First-principles data

amorphous HfO2 with 6.7 OH groups/nm², surface O atom (bonded to Hf, and to C of the adsorbate; accepting an H bond from O; 1.4 Å below the adsorbate-free surface's top heavy atom) beside reacted CF2 (turned into CHF2 (with H from the slab, on Hf and O)), coverage 0.84 per nm² / PBEsol ΔSCF on r2SCAN+rVV10 geometries (remark: its lab check passed, but had no case like this; one small patch, and a learned potential made the glass; other products may be lower) / O 1s BE (vs. E_vac of the adsorbate-free surface, one-point calibration to experiment) 536.49 eV / XPS chemical shift of O 1s from the substrate component 1.98 eV